DFT results

[r2SCAN+rVV10] ZrO2:Sc,F (P21/c monoclinic) with 3.12% cation-site Sc and 1.56% anion-site F, 0 GPa, Zr31ScO63F quasirandom supercell, single configuration (remark: not checked against measurements): Hill bulk modulus = 173 GPa, Hill shear modulus = 92 GPa
[r²SCAN] HfO2 in Pca21, Al on Hf's site next to Si on Hf's site, charge -3, C1 symmetry, local vibrational mode: the 2nd highest of 2 (remark: its lab check passed, but had no case like this; may lie within the host's longitudinal optical band): harmonic wavenumber = 819 cm-1, harmonic wavenumber (³⁰Si in place of ²⁸Si at the defect's Si) = 815 cm-1
[HSE06 on r2SCAN geometries] InGaZnO4 (amorphous, low density, 4.75 g/cm³), O atom (bonded to 1 In, 1 Ga and 1 Zn at 1.85 to 2.12 Å), defect-free quenched configuration #5 (remark: such values missed their lab check; a learned potential made the glass): quadrupole coupling C_Q of ¹⁷O = 5.21 MHz
[PBEsol ΔSCF on r2SCAN+rVV10 geometries] AlN(10-10) (clean surface), surface Al atom (bonded to 3 N, and to Cl of the adsorbate; level with the adsorbate-free surface's top heavy atom; Al-N 1.79 to 1.92 Å, Al-adsorbate Cl 2.51 Å) beside reacted AlCl3 (split into AlCl2 (on Al and N) and Cl (on Al)), surface coverage 1.08 nm⁻² (remark: its lab check passed, but had no case like this; other products may be lower): core-level Al 2p3/2 binding-energy shift (relative to the substrate's own line) = 0.69 eV
[rev-vdW-DF2] TaCp(CO) adsorbed on N-terminated ε-TaN(10-11): C-O bond length within the adsorbate = 1.36 Å
[harmonic transition-state theory on optB88-vdW//rev-vdW-DF2] the reaction TiBr* → Ti* + Br* on Al-terminated Al3Ti(110) (remark: the same calculation in rev-vdW-DF2 missed its lab check on barriers; the program warned about an electronic state; the saddle has no imaginary mode on a rigid slab): log10 of the forward rate constant in s⁻¹ (200 °C) = -0.4, log10 of the forward rate constant in s⁻¹ (300 °C) = 1.9, log10 of the forward rate constant in s⁻¹ (400 °C) = 3.5
[r2SCAN+rVV10//rev-vdW-DF2] c-[CH(O)CHCHCHCHCH]* + O* → c-[CCHCH(O)CHCHCH]* + OH* on Rh(211) (remark: the same calculation in rev-vdW-DF2 missed its lab check; a lower minimum lies just before the saddle; the slab's lower magnetic state isn't used): activation barrier from the separately adsorbed reactants = 1.00 eV
[LC-ωPBE-D3(BJ)/SMD//B3LYP-D4] F⁻-assisted reaction SiF3-OSiH3 + H2O (aq, Si-O cleavage, SiO2 cluster model), plus 3 explicit H2O, etchant conc. 1 M, proceeding associatively (remark: this method missed its lab check; no saddle was found, so a constrained structure stands in for it; in ωB97M-V/SMD it lies below a neighboring minimum, so is no barrier from that side): Gibbs energy of the first transition state relative to the separated reactants (Si-F forms, 25 °C) = 19.0 kJ/mol
[RPBE-D3//r2SCAN+rVV10] SiMe3(NMe2) adsorbed on fluorinated bixbyite Y2O3(111), with 3.1 bridging F per nm², not dissociated, surface concentration 0.52E14 cm-2 (remark: not checked against measurements): adsorption energy (negative if bound) = -1.14 eV
[DD-PBE0 on HSE06 geometries] θ-Al2O3 in C2/m, vacancy of Al, charge 0, spin 3/2, on the Al site with 4 O at a mean 1.77 Å, about C2 symmetry, nucleus: Al with 4 O at 1.75 to 1.79 Å, 3.4 Å from the atom with the most spin, mean of 2 alike (remark: the ground state is unsure; the isotropic part lacks core polarization): isotropic ²⁷Al hyperfine coupling a = -5.50 MHz, axial ²⁷Al hyperfine coupling b (A∥ = a + 2b) = -0.23 MHz
[r2SCAN molecular dynamics] adsorbate-free Cu(111), one impact of a neutral 25 eV H atom, θi = 0° from the normal, aim point 0.1 Å off the topmost Cu, impact parameter b = 0.10 Å (top Cu) and 1.36 Å (Cu, 2.1 Å deep), T_slab = 0 K (remark: the pseudopotentials make the closest collision's repulsion too high; one trajectory, not a mean; leaves out the loss to the electrons, which may be larger): kinetic energy of the atoms that stay (at the run's end, after 82 fs) = 0.54 eV, gain in potential energy (at the run's end, after 82 fs) = 0.90 eV, energy carried off by the damping that stands for the surrounding solid (at the run's end, after 82 fs) = 0.00 eV
[RPBE//PBE0-D3(BJ)] the gas-phase reaction WO2Br → WOBr + O (remark: not checked against measurements): reaction enthalpy at 298 K = 696.4 kJ/mol
[rev-vdW-DF2] reaction AlH(N(CH3)2)2* → Al(N(CH3)2)2* + H* on Al/Ni-terminated NiAl(110) (remark: this method puts whole depositions too far uphill): reaction energy (each species adsorbed separately) = 0.02 eV
[r2SCAN on r2SCAN+rVV10 geometries] compacted SiO2 glass, one H2O molecule, one amorphous cell, at its Si10O10 ring bottleneck, nearest atom 1.53 Å from the center in the gas-free matrix, minimum penetrant–matrix distance H–O 1.48 Å (remark: not checked against measurements; the glass is a bond-switching model; a lower path may be missing): barrier to permeation (highest point of the easiest path through the glass, relative to the free gas) = 1.00 eV, barrier to diffusion (highest point of the easiest path through the glass, relative to the lowest site) = 1.45 eV
[r2SCAN ΔSCF on r2SCAN+rVV10 geometries] gaseous pyridine, C atom (bonded to H, N and C; one of 2 alike), in the isolated-molecule limit: core-level C 1s binding energy (from the vacuum level, calibrated to one measured line) = 291.34 eV, core-level C 1s binding-energy shift (relative to C bonded to 4 H in gaseous CH4) = 0.50 eV, initial-state part of the C 1s shift (relative to C bonded to 4 H in gaseous CH4) = 1.67 eV, final-state (screening) part of the C 1s shift (relative to C bonded to 4 H in gaseous CH4) = -1.17 eV
[ωB97X-D3(BJ)] gaseous V(CF3)Cl3, name: trichloro(trifluoromethyl)vanadium: zero-point energy = 0.487 eV, lowest harmonic wavenumber = 57 cm-1, highest harmonic wavenumber = 1159 cm-1
[optB88-vdW//r2SCAN+rVV10] OH-terminated amorphous TiO2 (4.1 OH nm⁻²), reaction O-H* + RuCpEt(CO)2 → O-Ru(C5H5)(CO)2* + C2H6 (RuCpEt(CO)2 = dicarbonyl(cyclopentadienyl)(ethyl)ruthenium), 1.46 nm² supercell (remark: r2SCAN+rVV10 missed its lab check on barriers; one patch of a glass that a learned potential made): activation barrier (from the adsorbed state) = 1.07 eV, transition-state energy (relative to the separated reactants) = -0.09 eV
[HSE06 (partly with r2SCAN force constants) + T-matrix and Boltzmann transport] zinc-blende BP in F-43m, Be on B's site, charge -1, no free-carrier scattering (remark: the same calculation in r2SCAN missed its lab check on dopants that give free carriers): threshold defect concentration (lowering the lattice thermal conductivity at 300 K by 10%) = 2e+19 cm⁻³, threshold defect concentration (lowering the lattice thermal conductivity at 300 K by 50%) = 3.2e+20 cm⁻³
[r2SCAN+rVV10 on rev-vdW-DF2 geometries] adsorbate-free Mo(110) surface, ordered monolayer of the amine C4H11N (R-NH2 → RNH2*, R = butyl), areal density 3.58 nm⁻², 1-molecule supercell (remark: this kind of calculation missed its lab check; such changes were mostly too negative): change in work function on coating = -2.48 eV
[RPBE ΔSCF on r2SCAN+rVV10 geometries] clean (001)-oriented C54 TiSi2 surface, surface Ti atom (bonded to 8 Si, and to Cl of the adsorbate; level with the adsorbate-free surface's top heavy atom; one of 2 alike) beside intact adsorbed SiCl4, surface coverage 0.64 nm⁻² (remark: its lab check passed, but had no case like this; the thin slab distorts; the surface is metastable, as it has a lower form; at best metastable, as a reacted form is lower): core-level Ti 2p3/2 binding-energy shift (relative to the substrate's own line) = 0.42 eV
[PBEsol] (100)-oriented 180° domain boundary in polar orthorhombic ZrO2, space group Pca2_1, with the tetragonal pattern reversed and the polar layers in register, at +1% biaxial strain across the polar axis (remark: not checked against measurements): wall energy = 269.1 mJ/m², barrier for the whole wall to move one step (with oxygen crossing the cation plane) = 22.1 mJ/m², change in polarization across the wall (with oxygen crossing the cation plane) = 135.2 μC/cm²
[transition-state theory on r2SCAN+rVV10] amorphous porous organosilicate (SiCOH) with a 2:3 molar ratio of methyl groups to silicon (Si27C18O45H54 structural model), one CH4 molecule (remark: not checked against measurements; the glass is a bond-switching model; uncertain by an order of magnitude or more; a real film may be far more permeable; in some cells a lower path may be missing, or the top is approximate, as no saddle converged, or one of the path's saddles is unconfirmed, so the barrier may be too low, or the gas only turns or shifts at the saddle, or what the saddle joins is unconfirmed): log10 of the permeability in mol/(m s Pa) (dilute gas, 25 °C, median over 5 cells) = -12.0, log10 of the permeability in mol/(m s Pa) (dilute gas, 200 °C, median over 5 cells) = -12.3, log10 of the permeability in mol/(m s Pa) (dilute gas, 400 °C, median over 5 cells) = -12.3
[scalar-relativistic r2SCAN] indium–xenon neutral-atom pair in isolation, spin treatment: unrestricted, state: lowest found: expectation value of S² (2.4 Å apart) = 0.76, expectation value of S² (2.6 Å apart) = 0.76, expectation value of S² (2.8 Å apart) = 0.76, expectation value of S² (3 Å apart) = 0.76, expectation value of S² (3.25 Å apart) = 0.76, expectation value of S² (3.5 Å apart) = 0.76
[r2SCAN-D4//ωB97X-D3(BJ)] the gas-phase protolysis Si(CH3)3(N(CH3)2) + CH3OH → Si(CH3)3(OCH3) + HN(CH3)2 (remark: the same calculation in ωB97M-V missed its lab check on activation energies): activation enthalpy at 298 K (from separated reactants, singlet path) = 62.0 kJ/mol
[transition-state theory on r2SCAN+rVV10] chlorine-covered silicon (001) 2×1 surface, reaction GeH4(g) + Cl* → GeH3* + HCl(g) (exchange with a surface group; the two bonds swap partners) at a surface Si atom, 2.36 nm² surface cell (remark: not checked against measurements): log10 of the rate of crossing the barrier in s⁻¹ (from the gas at 1 Torr, per free site, 400 °C) = -10.0, log10 of the rate of crossing the barrier in s⁻¹ (from the gas at 1 Torr, per free site, 600 °C) = -7.0, log10 of the rate of crossing the barrier in s⁻¹ (from the gas at 1 Torr, per free site, 800 °C) = -5.0, log10 of the rate of crossing the barrier in s⁻¹ (from the gas at 1 Torr, per free site, 1000 °C) = -3.6
[binary-encounter-Bethe (BEB) theory on Hartree-Fock orbitals with an ωB97M-V threshold] gaseous Fe(C4H6)(CO)3, name: (butadiene)tricarbonyliron (remark: not checked against measurements; Hartree-Fock's electronic state may differ from DFT's): electron-impact ionization rate coefficient (Maxwellian electrons, kT = 2 eV) = 5.1e-16 m³/s, electron-impact ionization rate coefficient (Maxwellian electrons, kT = 3 eV) = 3.3e-15 m³/s, electron-impact ionization rate coefficient (Maxwellian electrons, kT = 5 eV) = 2e-14 m³/s, electron-impact ionization rate coefficient (Maxwellian electrons, kT = 10 eV) = 1.1e-13 m³/s
[ωB97X-D3(BJ)] homogeneous gas-phase protolytic reaction between AlCl3 and CH3OH producing Al(CH3O)Cl2 and HCl: Al-Cl distance (reacting bond in the first reactant) = 2.07 Å, Al-Cl Mayer bond order (reacting bond in the first reactant) = 1.27, Hirshfeld charge on the Al in the first reactant = 0.54 e, H-O distance (reacting bond in the second reactant) = 0.96 Å, H-O Mayer bond order (reacting bond in the second reactant) = 0.98
[HSE06 on r2SCAN geometries] glassy Ga2O3, Ga atom (neighbours O at 1.89 and 1.92 Å; H at 1.58 Å; nearest metal Ga at 3.03 Å; 1.2 Å from the defect) with the most spin in its sphere at an O vacancy holding one H (charge 0; as H on metal; the missing O was bonded to 2 Ga; nearest metals Ga at 1.2 Å, Ga at 2.2 Å, Ga at 3.2 Å, Ga at 3.5 Å and Ga at 3.5 Å) (remark: a learned potential made the glass; this form is never the stable one in HSE06): net s spin on the atom (in its PAW sphere) = 0.080 electrons, net p spin on the atom (in its PAW sphere) = 0.157 electrons, net d spin on the atom (in its PAW sphere) = 0.007 electrons
[HISS + transition-state theory with r2SCAN prefactors] H interstitial in amorphous In2O3, model 3 (180 atoms/cell) (remark: a learned potential made the glass; the activation energy is too high, to judge by measurements; the highest saddle's energy is only estimated): log10 of the defect's diffusivity in cm²/s (charge +1, at 100 °C) = -19.6, log10 of the defect's diffusivity in cm²/s (charge +1, at 200 °C) = -15.7, log10 of the defect's diffusivity in cm²/s (charge +1, at 300 °C) = -13.1, log10 of the defect's diffusivity in cm²/s (charge +1, at 400 °C) = -11.3
[r²SCAN] amorphous In-Ga-Zn-O (In:Ga:Zn = 10:1:1), O atom (bonded to 3 In; 3.06 Å from the defect) at an O vacancy holding one H (charge +1; as H on metal; the missing O was bonded to 2 In, 1 Ga and 1 Zn; nearest metals In at 2.1 Å, Zn at 2.2 Å, In at 2.2 Å, Ga at 2.4 Å and In at 3.6 Å) (remark: such values missed their lab check; a learned potential made the glass): quadrupole coupling C_Q of ¹⁷O = 4.06 MHz, field-gradient asymmetry η = 0.61
[r2SCAN-D4//ωB97X-D3(BJ)] gas-phase dissociative electron attachment e⁻ + HfCl3(OMe) → HfCl2(OMe)⁻ + Cl (remark: not checked against measurements): thermochemical threshold energy at 0 K = 4.54 eV
[LDA] wurtzite Ga0.75Sc0.25N with 2.08% In on the cation sublattice, 0 GPa, Ga35Sc12InN48 quasirandom supercell, single configuration (remark: not checked against measurements): longitudinal sound speed along c at open circuit = 7.23 km/s